First-principles data

When an O vacancy near the interface of amorphous Al2O3 on monolayer MoS2 (4.4 Å into the amorphous Al2O3 from interface 1, at a site bonded to 3 Al) is calculated with r²SCAN+rVV10 (remark: one site in one model; one charge is only metastable; includes a wider rearrangement of the stack; not converged with the cell's size; a lower structure may be missing; the same calculation in HSE06 missed its lab check), the E(+2/+1) − Ev, 1L-MoS₂ is 2.47 eV and the E(+2/0) − Ev, 1L-MoS₂ is 2.33 eV.